Calculated properties

An O atom (bonded to 1 In and 2 Ga; 3.57 Å from the defect) at interstitial H (charge +1; as a hydroxyl; nearest metals Zn at 2.4 Å, In at 2.5 Å, In at 2.8 Å, Ga at 2.9 Å and Zn at 2.9 Å) in amorphous In-Ga-Zn-O (In:Ga:Zn = 1:3:2) was studied in HSE06 on r2SCAN geometries (remark: such values missed their lab check; a learned potential made the glass; the sign means little, as η is near 1), where its C_Q(¹⁷O) equals -4.08 MHz. Within PBEsol on HSE06 geometries, Mn on Hf's site in monoclinic HfO2 (space group P21/c) (charge +1, spin 2, about C1 symmetry, nucleus: Mn with 6 O at 1.84 to 2.07 Å, part of the defect and with the most spin) (remark: not checked against measurements; the ground state is unsure) is found to have a CQ(⁵⁵Mn) of 9.66 MHz. A Zn atom (bonded to 4 O; 3.69 Å from the defect) at an O vacancy (charge +2; the missing O was bonded to 1 In, 2 Ga and 1 Zn; nearest metals Zn at 2.3 Å, In at 2.6 Å, Ga at 2.8 Å, Ga at 2.9 Å and Ga at 3.1 Å) in amorphous In-Ga-Zn-O (In:Ga:Zn = 1:3:6) was studied in r2SCAN meta-GGA (remark: such values missed their lab check; a learned potential made the glass), where its ⁶⁷Zn C_Q equals 12.0 MHz and its electric field gradient asymmetry parameter equals 0.45. Al_4 on α-cristobalite SiO2(101) with 4.9 F/nm² (unreacted with the surface) was studied in r2SCAN+rVV10 (remark: this method missed its lab check; rests on an intact structure that is metastable against reacting with the surface), where its energy of the heaped or upright form less the flat-lying form equals 0.04 eV. Within RPBE//rev-vdW-DF2, SiHOC(CH3)(CHC(CH3)(O))* → SiOC(CH3)(CHC(CH3)(O))* + H* on Ni/Si-terminated NiSi(111) (remark: the saddle has no imaginary mode on a rigid slab; the saddle is mainly another motion than the bond's breaking) is found to have an Ea from the adsorbed reactant of 0.73 eV. one Sr atom on free-standing monolayer h-BN with a single B vacancy whose 3 rim atoms are replaced by O was studied in r2SCAN+rVV10 (remark: this method missed its lab check), where its binding energy at the most stable site, relative to the free atom (positive = bound) equals 0.73 eV, its energy of the transition state for crossing the sheet, with the free atom as zero equals 3.13 eV, its lowest-energy-site energy with respect to bulk strontium equals 1.25 eV, its saddle-point energy for Sr permeation through the sheet, relative to bulk Sr equals 5.11 eV, its ΔE_min (ref. adatom on pristine sheet) equals -0.50 eV and its relative energy of the pass-through transition state (zero: adatom on pristine sheet) equals 3.36 eV. Within r2SCAN+rVV10//rev-vdW-DF2, the H-transfer step from adsorbed CH3CH2NHCH3 to the Ru(10-15) surface, CH3CH2NHCH3* → CH3CHNHCH3* + H* (remark: the same calculation in rev-vdW-DF2 missed its lab check) is found to have an Ea from the adsorbed reactant of 0.51 eV and an apparent activation energy relative to the gas-phase reactant of -1.56 eV. the gas-phase dissociative ionization e⁻ + Al(allyl)Me2 → Al(allyl)Me + CH3⁺ + 2 e⁻ was studied in ωB97M-V//ωB97X-D3(BJ) (remark: not checked against measurements), where its reaction threshold energy from thermochemistry at 0 K equals 13.25 eV. dissociative electron ionisation of isolated Mo(CO)2(PF3) (products: Mo(CO)2, PF3⁺, 2 e⁻) was studied in PBE0-D3(BJ)//ωB97X-D3(BJ) (remark: not checked against measurements; a ground state's spin is unsure), where its reaction threshold energy from thermochemistry at 0 K equals 13.67 eV. Within HISS, Cl on O's site in amorphous In-Ga oxide (In:Ga = 1:1) (at an O site originally bonded to Ga at 1.84 Å, Ga at 1.86 Å, In at 2.08 Å) (remark: a learned potential made the glass; not checked against measurements; one site in one model; includes a lasting rearrangement of the glass) is found to have an energy of reaction of ½Cl2 with the oxygen vacancy of charge 0 to give a filled site of charge +1 (Fermi level at the bottom of the conduction band, negative if energetically favourable) of -1.99 eV and an energy of reaction of ½Cl2 with the oxygen vacancy of charge +2 to give a filled site of charge +1 (Fermi level at the bottom of the conduction band, negative if energetically favourable) of -1.67 eV. An antimony atom occupying a nitrogen lattice site (Sb_N) in β-Si3N4 (space group P63/m) (on the N site with 3 Si neighbours at a mean 1.74 Å, net spin 0 μB at charge +2 and 1 μB at charge +1, in a metastable form at charge +2) was studied in HSE06 + one-dimensional multiphonon theory (remark: it has rearranged away from the named sites; one charge is never the lowest (negative U); depends on where the coupling is taken; such values missed their lab check badly, and real capture can be far faster), where its hole capture cross section by direct multiphonon emission at 300 K for the defect in charge state +1 equals 7.1e-20 cm², its hole capture cross section by direct multiphonon emission at 150 K for the defect in charge state +1 equals 3.2e-21 cm², its hole capture cross section by direct multiphonon emission at 450 K for the defect in charge state +1 equals 3.6e-19 cm², its Cp (300 K, direct multiphonon capture, defect charge q = +1 before capture) equals 8.2e-13 cm³/s and its Ea of the hole-capture cross-section σp(T) around 300 K (initial charge state q = +1) equals 0.11 eV. Within r2SCAN with half a core hole, an O atom (neighbours Zn at 1.91 Å (which has 4 O), Zn at 1.98 Å (3 O), In at 2.11 Å (6 O)) in amorphous In-Ga-Zn-O (In:Ga:Zn = 2:2:1) (defect-free, quenched sample 3, 1 eV broadening, energy scale calibrated to ZnO's measured peak) (remark: not checked against measurements; a learned potential made the glass) is found to have an O K-edge XANES peak height (absolute cross section, peak 1 of 3) of 0.92 Mb, an O K-edge absorption cross section at the 2nd of 3 peaks of 0.89 Mb and an O K-edge XANES intensity at the top of peak 3 of 3 (as a cross section) of 0.42 Mb. Within rev-vdW-DF2, NH2 adsorbed on Si-terminated ZrSi2(021) (axes c < a < b) (remark: this method missed its lab check) is found to have a ΔE_form (ref. NH3(g) and H2(g)) of -1.48 eV. Within r2SCAN-D4//ωB97X-D3(BJ), the reaction Cu(OH)2(g) + e⁻ → Cu(OH)⁺(g) + OH⁻(g) + e⁻ (remark: not checked against measurements) is found to have a reaction threshold energy from thermochemistry at 0 K of 10.96 eV. the reaction CH3NH* → CH3N* + H* on ε-TaN(10-11) was studied in non-spin-polarized r2SCAN+rVV10//rev-vdW-DF2 (remark: the same calculation in rev-vdW-DF2 missed its lab check; these minima needn't be the lowest), where its Ea,fwd (from the adjacent pre-TS minimum) equals 0.722 eV and its Ea,rev from the local minimum directly following the TS equals 0.772 eV. Within r2SCAN meta-GGA, a free-standing 0.79 nm diameter [2-1-10] nanowire of VSi2 (space group P6222) (18 atoms per repeat, as V6Si12, 300 K, current along the wire, by projection on atomic spheres) (remark: partly reconstructed from the ideal cut; magnetic here, unlike the bulk, perhaps spuriously; functionals differ widely on its moments) is found to have a G_undercoordinated/G_total (ballistic) of 97.0 %. Within r2SCAN+rVV10//rev-vdW-DF2, splitting of chemisorbed SiI2CH3 into adsorbed SiICH3 and an iodine adatom on Si-terminated NbSi2(10-12) (remark: the same calculation in rev-vdW-DF2 missed its lab check) is found to have an Ea from the adsorbed reactant of 0.11 eV. Within HSE06 hybrid DFT, cubic AuSb2 (space group Pa-3) (r2SCAN structure) is found to have a ρ₀ × λ, isotropic constant electron mean free path of 16.7 ×10⁻¹⁶ Ω m². Within HSE06 ΔSCF on r2SCAN+rVV10 geometries, an N atom (bonded to 3 Si of the surface) of reacted NF3 (split into N (on Si) and 3 × F (on Si)) on Si(100)(2×1) with 0.5 ML OH and 0.5 ML H paired on each dimer, with OH confined to one side of the row (coverage 0.85 per nm²) (remark: not checked against measurements; other products may be lower) is found to have an EB(N 1s) − EB(N 1s of N bonded to 3 F in gas-phase NF3) of -13.00 eV. An O atom (neighbours Ga at 1.84 Å (which has 4 O), In at 2.14 Å (4 O), In at 2.26 Å (5 O)) in amorphous In-Ga-Zn-O (In:Ga:Zn = 1:2:1) (defect-free, quenched sample 2, 1 eV broadening, energy scale calibrated to ZnO's measured peak) was studied in r2SCAN with a full core hole (remark: not checked against measurements; a learned potential made the glass), where its O K-edge XANES peak height (absolute cross section, peak 1 of 2) equals 1.05 Mb and its O K-edge absorption cross section at the 2nd of 2 peaks equals 1.03 Mb. An S atom (in F3S; bonded to 3 F, and to O of the surface) of reacted SF6 (split into F3S (on O) and 3 × F (on Mo)) on Mo(110)-(2×1) with 0.5 ML of O in threefold hollow sites (coverage 0.89 per nm²) was studied in r2SCAN on r2SCAN+rVV10 geometries (remark: other products may be lower), where its S Bader charge (ground state) equals 2.52 e, its Bader charge on S in the core-hole state, including the charge of the hole equals 1.80 e and its ΔN_Bader of the adsorbate (core-hole state minus ground state, overestimates charge transfer) equals 1.13. Bis(ethylcyclopentadienyl)ruthenium adsorbed on bare WC(0001), ending in W (0.88 nm² cell) was studied in RPBE//r2SCAN+rVV10 (remark: not checked against measurements; crowded by its periodic images; the adsorbed molecule has a nearly broken bond), where its molecular adsorption energy, E(surface + molecule) − E(surface) − E(molecule) equals 0.29 eV. SiH(NMe2)3 adsorbed on bare Co(0001) (coverage 1.19 per nm², reacted: split into SiC6H18N3 (on Co) and H (on Co), 1 Si-H bond opened) was studied in rev-vdW-DF2 (remark: the same calculation in r2SCAN+rVV10 missed its lab check; other products may be lower), where its reactive adsorption energy E_ads vs. gas-phase adsorbate (more negative = stronger binding) equals -2.17 eV. An O atom (bonded to 1 In and 2 Ga; 3.00 Å from the defect) at an O vacancy holding one H (charge +1; as H on metal; the missing O was bonded to 1 In and 2 Zn; nearest metals In at 1.9 Å, Zn at 2.2 Å, Zn at 2.3 Å, Zn at 3.3 Å and In at 4.1 Å) in underdense amorphous InGaZnO4 of density 5.24 g/cm³ was studied in LAK on r2SCAN geometries (remark: such values missed their lab check; a learned potential made the glass; includes a lasting rearrangement of the glass), where its C_Q(¹⁷O) equals 4.55 MHz. Within rev-vdW-DF2//r2SCAN+rVV10, the reaction C2H3O2* + H2 → AcOH + H* at a full inhibitor layer of acetic acid (bound by AcOH → C2H3O2* + ½ H2; 6.7 per nm²) on Cu (111), bare (1.48 nm² cell) (remark: r2SCAN+rVV10 missed its lab check on layers' densities and losses) is found to have a reaction energy from the separated reactants to the separated products, with the surface annealed of 0.46 eV. Within ωB97M-V/SMD//B3LYP-D4, the second intermediate in the aqueous cleavage of the Si-N bond of Si(OSiH3)3-NHSiH3 (a cluster model of silicon oxynitride) by water (3 further explicit waters, in pure water, associative path; at this point: adduct) is found to have a WBI of the Si–N bond to the leaving group of 0.67, an IAO atomic charge at the Si centre of 1.81 e and an IAO partial charge of the leaving nitrogen atom of -1.14 e. CH3NHCH on Ir(111) was studied in RPBE//rev-vdW-DF2 (remark: the same calculation in rev-vdW-DF2 missed its lab check), where its formation energy w.r.t. CH4(g) + NH3(g) + H2(g) equals 2.19 eV. An aluminum interstitial (Al_i) in monoclinic WO3 (space group P21/c) was studied in DD-RSH-CAM (remark: a lower state may be missing; a less sure level; this method missed its lab check), where its transition level ε(3+/2+) measured from the VBM equals 3.48 eV and its transition level ε(3+/2+) measured down from the CBM equals 0.39 eV. the intermediate in the aqueous cleavage of the Ti-N bond of Ti(NH2)3-NHTi(NH2)3 (a cluster model of a nitrogen-rich nitride of Ti) by H3PO4 (3 further explicit waters, etchant at 1 mol/L, a path on which the metal first binds the new group; at this point: with the bond whole and a new group other than water on the metal) was studied in ωB97M-V/SMD//B3LYP-D4, where its WBI of the Ti–N bond to the leaving group equals 0.52, its IAO atomic charge at the Ti centre equals 1.35 e and its IAO partial charge of the leaving nitrogen atom equals -0.94 e. Within RPBE on rescaled r2SCAN geometries, tetragonal Al3Ti (space group I4/mmm) (D022 structure) (remark: not checked against measurements) is found to have a ballistic conductance per cross-sectional area of the bulk crystal for [110] transport at 300 K of 0.479 ×10¹⁵ S/m². An O atom (bonded to 2 In and 2 Zn; 3.57 Å from the defect) at interstitial H (charge -1; as H on metal; nearest metals Ga at 1.6 Å, Ga at 2.4 Å, Zn at 2.4 Å, Zn at 2.9 Å and In at 3.2 Å) in amorphous In-Ga-Zn-O (In:Ga:Zn = 5:1:6) was studied in r2SCAN meta-GGA (remark: not checked against measurements; a learned potential made the glass; usually not the lowest form at this charge; without the cell's charged background, about 0.2 eV higher per unit of positive charge; with the core hole its sign may differ), where its initial-state O 1s core-level shift (CLS) from the mean O binding energy in the defect-free film equals -0.04 eV and its O 1s BE shift (initial state only, same atom, defective minus pristine) equals 0.23 eV. Within rev-vdW-DF2, the reaction Al(acac)(CH3)2* → Al(acac)(CH3)* + CH3* on Rh(211) (acac: acetylacetonate) (remark: this method puts whole depositions too far uphill) is found to have a ΔE_rxn (species adsorbed separately) of -1.26 eV.